DFT results

crystal  symmetry  system  method  work function [eV]
yttrium palladium germanide (YPdGe)  Imm2, no. 44  (031) facet, top layer Y3PdGe2, then Pd  r²SCAN  3.14
intermetallic Ru2Zn3Sn2  Pnma, no. 62  (101) facet, top layer Zn, then Zn and Zn  r²SCAN  4.15
Sc6Ga2CO  P4/mmm, no. 123  (101) facet, top layer Sc2O, then ScGa  r²SCAN  2.49
gallium vanadium oxide (Ga2VO4)  Imma, no. 74  (001) facet, top layer Ga2O4, then Ga  r²SCAN  4.02
intermetallic NbNi4Rh  F-43m, no. 216  (111) facet, top layer 3 Ni, then Rh  r²SCAN  4.66
niobium nickel germanide (Nb9Ni4Ge)  I4/mcm, no. 140  (101) facet, top layer a half layer of Nb, then 2 Ni, 2 Nb, Ni, Nb, Nb, NbGe, Nb, Nb, Ni, 2 Nb, 2 Ni, 2 Nb and Ni  r²SCAN  4.13
Ti2GaC MAX phase  -  (0001) facet, top layer Ti, then C  r²SCAN  4.74
yttrium aluminum oxide (Y9Al3O2)  P-3m1, no. 164  (0001) facet, top layer Y3Al, then O  r²SCAN  3.53